DFT results

According to RPBE, a silicon dangling bond back-bonded to three silicon atoms near the interface of Al2O3 with Si(001) (0.9 Å into the Si from interface 1, the upper (001) face of Si against Al2O3, total charge 0, reaction: Si• + NH3 → Si-NH2 + H) (remark: one path at one site in one model; the bonds that change differ from those named; the released atom ends up bonded, not free; not checked against measurements) has a forward barrier of 1.72 eV.

At the transition-state theory on r2SCAN+rVV10 level, the etch step (*Ge)(*Si)(*SiF)SiF + HF(g) → (*Ge)(*Si)SiF2 + *SiHF (HF breaking the Si-Si dimer bond; Ge in place of one of the site's Si neighbours) on Si(100)-(2×1) slab fully F-capped at the dimers, one F per dimer atom (1.18 nm² cell) (remark: this method missed its lab check on barriers) shows a log10 of the rate of crossing the barrier in s⁻¹ (from the gas at 1 Torr, per free site, 25 °C) of -15.7, a log10 of the rate of crossing the barrier in s⁻¹ (from the gas at 1 Torr, per free site, 250 °C) of -7.6, a log10 of the rate of crossing the barrier in s⁻¹ (from the gas at 1 Torr, per free site, 600 °C) of -3.2, a log10 of the rate constant of crossing the barrier in s⁻¹ (from the adsorbed state, 25 °C) of -12.7, a log10 of the rate constant of crossing the barrier in s⁻¹ (from the adsorbed state, 250 °C) of -1.9 and a log10 of the rate constant of crossing the barrier in s⁻¹ (from the adsorbed state, 600 °C) of 3.9.

At the r2SCAN + Landauer transport level, the MnP-type NiSi(010) / 7 atomic planes of N-terminated rock-salt TiN(111) / bcc Mo(110) junction (listed from the bottom up, matched at 5:19:20 surface cells, strained by up to 3%, close-packed rows parallel) (remark: this method missed its lab check on sharp joins of pure metals; an idealized interface; a lower structure may exist) shows a specific resistance of 4.73 fΩ m², a mean electron reflection probability (incident from the lower NiSi) of 70.8 %, a mean electron reflection probability (incident from the upper Mo) of 85.4 % and a Landauer conductance per area of 0.1652 ×10¹⁵ S/m².

According to HSE06 ΔSCF on r2SCAN geometries, a complex of an aluminum dopant on a hafnium site and a tin dopant on a hafnium site (Al_{Hf}–Sn_{Hf}) in m-hafnia (charge -1, atom: Al with 6 O at 1.85 to 2.10 Å, part of the defect) (remark: such values missed their lab check, which had only other elements) has a core-level Al 2p binding-energy shift (relative to Al on Hf's site at charge -1) of -0.05 eV.

At the PBEsol ΔSCF on r2SCAN+rVV10 geometries level, a C atom (in C8H10O2Ru; bonded to 3 C and Ru; one of 2 alike) of the adsorbed product of the step Ru(dmbd)(CO)3 → Ru(dmbd)(CO)2* + CO* (dmbd = 2,3-dimethylbutadiene) on bare Mo(110) (coverage 0.89 per nm²) (remark: not checked against measurements; the product may have lower forms; a charge-transfer final state, so the main line may lie higher) shows a core-level C 1s binding-energy shift (relative to C bonded to 3 C and Ru in gaseous Ru(dmbd)(CO)3, after adding the adsorbate-free surface's work function) of -1.63 eV.

At the rev-vdW-DF2//r2SCAN+rVV10 level, the etch step *Ga + *OH + HCl(g) → *Ga-Cl + H2O(g) (HCl turning OH into H2O, with its Cl going to Ga) on amorphous InGaZnO4 with 6.9 OH per nm² (1.16 nm² cell) (remark: not checked against measurements; one patch of a glass that a learned potential made; the surface is metastable, as it has a lower form) shows an adsorption energy before reaction (negative if bound) of -0.43 eV, a reaction energy (from the separated reactants to the separated products) of -0.76 eV, a reaction energy (from the separated reactants to the adsorbed products, before desorption) of -1.29 eV and a desorption energy of the gaseous product of 0.54 eV.

At the RPBE ΔSCF on r2SCAN+rVV10 geometries level, a C atom (bonded to 3 H, and to Rh of the surface) of intact adsorbed AlMe2Cl on bare (111)-oriented rhodium surface (coverage 1.01 per nm²) (remark: not checked against measurements; partly dissociated, with a bond stretched by over 18%; at best metastable, as a reacted form is lower) shows a core-level C 1s binding-energy shift (relative to C bonded to 3 H and Al in gaseous AlMe2Cl, after adding the adsorbate-free surface's work function) of -1.31 eV.

According to RPBE//rev-vdW-DF2, the reaction CH3* → CH2* + H* on Al-terminated RuAl(100) precovered with 7.4 CH3 per nm² (1.07 nm² cell) has a reverse activation barrier from the separately adsorbed products of 0.98 eV and an energy of the transition state less that on the clean surface, both relative to the gas of 0.85 eV.

According to DFT (PBEsol), the band of the rock of CH3 bonded to Si (the 2nd highest in wavenumber of 4 such; one mode per cell) at the reacting site after the step O-H* + SiMe3Cl → O-SiMe2Cl* + CH4 on low-cristobalite SiO2(101) (single-silanol coverage: 4.9 nm⁻²) (1.6 nm² cell) (remark: such values missed their lab check in r2SCAN+rVV10; the product may have lower forms) has a harmonic wavenumber of 800 cm-1.

According to rev-vdW-DF2 on r2SCAN+rVV10 geometries, one Ni atom on free-standing monolayer h-BN with a single B vacancy, at 6% biaxial tension (remark: the same calculation in r2SCAN+rVV10 missed its lab check) has a binding energy (at its deepest site, against the free atom, positive if bound) of 8.24 eV and an energy relative to an adatom on the pristine sheet (at its deepest site) of -6.70 eV.

According to LAK on r2SCAN geometries, an O atom (bonded to 3 In and 1 Zn; 3.02 Å from the defect) at interstitial H (charge -1; as a hydroxyl; nearest metals In at 2.6 Å, In at 2.7 Å, In at 2.7 Å, Zn at 2.9 Å and Zn at 3.1 Å) in amorphous In-Zn oxide (In:Zn = 1:1) (remark: such values missed their lab check; a learned potential made the glass; metals trap two of the electrons, and in HSE06 such forms are almost never as stable as charge +1; includes a lasting rearrangement of the glass) has a quadrupole coupling C_Q of ¹⁷O of -1.87 MHz.

At the LC-ωPBE-D3(BJ)/SMD//B3LYP-D4 level, Si–N bond cleavage by OH⁻ at SiF2-NH in the SiF2NH(SiH2NH)2 ring (silicon nitride cluster model) in aqueous solution (3 further explicit waters, etchant at 1 mol/L, associative path) (remark: this method missed its lab check; the change with temperature is unreliable; ωB97M-V's Si-N barriers are far below those from measured etch rates) shows a log10 of the Eyring rate per bond in s⁻¹ (80 °C, 1 mol/L of etchant) of 2.0.

According to a collision-limit estimate on r2SCAN-D4//PBE0-D3(BJ), the gas-phase reaction Ti(OMe)3(OiPr) → Ti(OMe)3 + OiPr (remark: not checked against measurements) has a log10 of an upper bound on the high-pressure rate constant in s⁻¹ (200 °C) of -23.5, a log10 of an upper bound on the high-pressure rate constant in s⁻¹ (300 °C) of -15.7 and a log10 of an upper bound on the high-pressure rate constant in s⁻¹ (400 °C) of -10.2.

At the rev-vdW-DF2 level, the conversion of adsorbed N(CH3)3 and adsorbed oxygen into adsorbed CH3N(CH2)CH3 and adsorbed OH on Ru(0001) (remark: not checked against measurements) shows a reaction energy (each species adsorbed separately) of 0.33 eV.

According to r2SCAN + Landauer transport, the Σ3 (110) twist grain boundary in fluorite NiSi2 (remark: this method missed its lab check on pure metals' clean boundaries) has a specific resistance of 2.63 fΩ m², a mean electron reflection probability of 58.7 % and a Landauer conductance per area of 0.2228 ×10¹⁵ S/m².

According to transition-state theory on r2SCAN+rVV10, dichlorobis(cyclopentadienyl)hafnium adsorbed on a full inhibitor layer of acetic acid (bound by AcOH → C2H3O2* + ½ H2; 6.7 per nm²), less one molecule per cell, on Cu (111), bare (1.48 nm² cell) (remark: not checked against measurements; the inhibitors move aside, over an unknown barrier; with estimated vibrations) has a Arrhenius activation energy of molecular desorption (250 °C) of 0.57 eV, a log10 of the prefactor of molecular desorption in s⁻¹ (250 °C) of 17.6, a log10 of the rate constant of molecular desorption in s⁻¹ (150 °C) of 10.8, a log10 of the rate constant of molecular desorption in s⁻¹ (250 °C) of 12.2 and a log10 of the rate constant of molecular desorption in s⁻¹ (350 °C) of 13.0.

At the r2SCAN-D4//ωB97X-D3(BJ) level, gaseous ZrF4(thf) (name: tetrafluoro(tetrahydrofuran)zirconium) (remark: not checked against measurements; the ion is at best metastable; a dipole-bound anion wouldn't show in this basis) shows an adiabatic electron affinity of -0.11 eV.

At the HSE06 + a hydrogenic model with r2SCAN's band mass level, a tin dopant on a gallium site (Sn_{Ga}) in gallium antimonide-I (remark: an unsure finite-size correction; spin-orbit coupling matters here, and is left out; this method missed its lab check) shows a transition level above valence band (+1/0) of 0.88 eV and a transition level below conduction band (+1/0) of 0.00 eV.

At the RPBE + harmonic transition-state theory on rescaled r2SCAN geometries and vibrations level, N_{i} diffusion in zirconium (space group P63/mmc, no. 194) (in the fastest direction, nearly isotropic, under 1 bar each of NH3 and H2, as if the solution stayed dilute and no compound formed) (remark: the same calculation in r2SCAN missed its lab check on diffusivities; beyond the dilute limit, so only a formal value) shows a log10 of the permeability in atoms/(m s) (100 °C) of 32.2, a log10 of the permeability in atoms/(m s) (400 °C) of 28.5 and a log10 of the permeability in atoms/(m s) (800 °C) of 27.0.

According to CCSD(T)//PBE0-D3(BJ), the gas-phase reaction W(iPr)Cl5 → WCl5 + iPr (remark: spin-orbit coupling is treated only roughly) has a bond dissociation enthalpy at 298 K of 89.4 kJ/mol.

According to r2SCAN+rVV10, a top Y atom (originally bonded to 3 O and 3 F) carrying 1 CH3 (the surface has 1 F fewer) on fluorinated (111) surface of cubic bixbyite Y2O3, 3.1 F atoms/nm² (1.94 nm² cell) has a Bader charge of the Y atom of 2.22 e, a total Bader charge of the ligands of -0.75 e, an outward displacement of the Y atom of 0.00 Å, a length of the Y atom's shortest bond to the surface of 2.18 Å and a number of the Y atom's remaining bonds to the surface of 5.

According to RPBE, Si substituting for Al at the coincidence interface of NiAl(110) with Si-terminated 3C-SiC(111) (one solute atom per 1.16 nm², matched at 10:14 surface cells, rotated by 10.9°, SiC strained by 1.4% and -0.6%) (remark: not checked against measurements; an idealized interface, with no sites tried inside the SiC) has a segregation energy from a substitutional site in bulk NiAl (negative if bound) (most stable site) of -0.46 eV.

According to ωB97X-D3(BJ), gaseous Mn(MeCp)(CO)⁺ (sextet, cation of: carbonyl(methylcyclopentadienyl)manganese) has a Hirshfeld charge on the Mn atom of 0.52 e, a Hirshfeld charge on the methylcyclopentadienyl ligand of 0.21 e, a Hirshfeld charge on the carbonyl ligand of 0.28 e, a Hirshfeld spin population on the Mn atom of 4.53, a Hirshfeld spin population on the methylcyclopentadienyl ligand of 0.34 and a Hirshfeld spin population on the carbonyl ligand of 0.13.

According to PBE0-D3(BJ)//ωB97X-D3(BJ), gaseous TaBr2⁻ (triplet, anion of: tantalum dibromide) (remark: the singlet is spin-contaminated, so the true gap is probably about twice this; a ground state's spin is unsure) has an electronic energy of the singlet relative to the triplet of 0.21 eV.